Simulation summary

DFT-r2SCAN gives Pd25Zn2Ta9 (C2) (large pair separation) a closest separation of the Zn atom pair of 4.787 Å.
DFT-r2SCAN gives Ba6Au3Cu9Zn2As10 (P2) (far pair) a closest separation of the Zn atom pair of 6.272 Å.
DFT-r2SCAN predicts that ZnZr8O9 (P1) (close dopant pair) has a closest separation of the Zn atom pair of 2.430 Å.
DFT-r2SCAN gives ZnNb6BaO9 (Pmm2) (middle impurity pair) a closest separation of the Zn atom pair of 4.133 Å.